Computed values

We ran DFT-PBEsol on TiCoCuAl (Pmmm) and found that its resistivity ρ at 300 K is 27.7 μΩ cm.
We ran DFT (r2SCAN) on tetragonal Au₂InZn₃ (No. 115) (with the lattice vectors of Au₂InAl₃) and found that its resistivity ρ at 300 K is 11.3 μΩ cm.
When rhombohedral Mo₂InC (No. 160) is calculated with DFT-PBEsol, the resistivity ρ at 300 K is 23.1 μΩ cm.
When hexagonal BaPdP (No. 194) is calculated with DFT (r2SCAN) (remark: doubtful), the resistivity ρ at 300 K is 32.9 μΩ cm.